DFT results

According to r²SCAN, a Si dangling bond (backed by three Si) near the interface of HfO2 on Si(001) (0.6 Å into the Si from interface 1, the upper (001) face of Si against HfO2, total charge -1, reaction: Si-H + H in a bond of the channel → bare Si + H2) (remark: one path at one site in one model; the same calculation in HSE06 missed its lab check) has an energy of the initial state relative to the neutral dangling bond alone, H2 in the gas and an electron at the conduction edge of Si of 0.23 eV and an energy of the transition state relative to the neutral dangling bond alone, H2 in the gas and an electron at the conduction edge of Si of 1.03 eV.